First-principles data

Crystal	Space group	System	Method	Conduction-band effective mass [mₑ]
WMoO6	Pmc2_1	+1.5% biaxial strain in (001), no Poisson relaxation	rev-vdW-DF2	0.98